Computed values

Formula  Case  Method  Remark  TS bond length of the new H-Cl bond [Å]  TS bond length of the new Al-O bond [Å]  Saddle-point distance R(O···H) of the bond broken in the reaction [Å]  Saddle-point distance R(Al···Cl) of the bond broken in the reaction [Å]  Lower bound on the magnitude of the unstable-mode frequency at the transition state [1/cm]
hydroxylated monoclinic ZrO2(-111), with 2.3 terminal OH, 2.3 bridging OH and 2.3 H2O per nm²  reaction O-H* + AlCl3 → O-AlCl2* + HCl (first ligand exchange), 1.33 nm² cell  r²SCAN+rVV10  other bonds change too  1.48  1.91  1.31  3.41  249